Compound & Case & Theory & Remark & Result \\
\hline
vacancy-compensated Mg-doped Hf0.5Zr0.5O2 (monoclinic, P21/c) with 6.25% Mg on cation sites and 3.12% vacancies on O sites & relaxed lattice parameters and positions (zero stress), one Hf15Zr15Mg2O62 SQS, no configurational averaging & r2SCAN+rVV10 & - & average dynamical charge of Mg, Born (transverse) 2.25 e; average dynamical charge of Hf, Born (transverse) 5.10 e; average dynamical charge of Zr, Born (transverse) 5.18 e; average dynamical charge of O, Born (transverse) -2.56 e \\
Hf0.5Zr0.5O2 in the tetragonal P42/nmc structure with Mg replacing 3.12% of the cations, charge-balanced by vacancies on 1.56% of the O sites & Zr16Hf15MgO63 SQS supercell, one configuration, matched to the polar phase's (001) plane at 0% biaxial strain, own lowest-energy orientation & r2SCAN+rVV10 & the cell is held, and may deform if free & average dynamical charge of Mg, Born (transverse) 2.28 e; average dynamical charge of Hf, Born (transverse) 5.24 e; average dynamical charge of Zr, Born (transverse) 5.36 e; average dynamical charge of O, Born (transverse) -2.65 e \\
Hf0.5Zr0.5O2:Mg (Pca2₁, 6.25% cation-site substitution, 3.12% of O sites vacant for charge balance) & (001)-oriented film at -2% biaxial strain, single Hf15Zr15Mg2O62 special quasirandom structure & r2SCAN+rVV10 & - & average dynamical charge of Mg, Born (transverse) 2.27 e; average dynamical charge of Hf, Born (transverse) 5.17 e; average dynamical charge of Zr, Born (transverse) 5.30 e; average dynamical charge of O, Born (transverse) -2.61 e \\
monoclinic (P21/c) Hf0.5Zr0.5O2 with Mg on 3.12% of the cation sites and compensating vacancies on 1.56% of the O sites & stress-free, one quasi-random Zr16Hf15MgO63 cell & r2SCAN+rVV10 & - & average dynamical charge of Mg, Born (transverse) 2.26 e; average dynamical charge of Hf, Born (transverse) 5.14 e; average dynamical charge of Zr, Born (transverse) 5.23 e; average dynamical charge of O, Born (transverse) -2.59 e \\
ZrO2:Mg (Pca2₁, 3.12% cation-site substitution, 1.56% of O sites vacant for charge balance) & (001)-oriented film at +2% biaxial strain, single Zr31MgO63 special quasirandom structure & r2SCAN+rVV10 & - & average dynamical charge of Mg, Born (transverse) 2.26 e; average dynamical charge of Zr, Born (transverse) 5.33 e; average dynamical charge of O, Born (transverse) -2.66 e \\
P21/c monoclinic phase of ZrO2 with Mg dopants on 3.12% of cation sites and W co-dopants on 3.12% & relaxed lattice parameters and positions (zero stress), one Zr30MgWO64 SQS, no configurational averaging & r2SCAN+rVV10 & - & average dynamical charge of Mg, Born (transverse) 2.40 e; average dynamical charge of Zr, Born (transverse) 5.31 e; average dynamical charge of W, Born (transverse) 6.80 e; average dynamical charge of O, Born (transverse) -2.63 e \\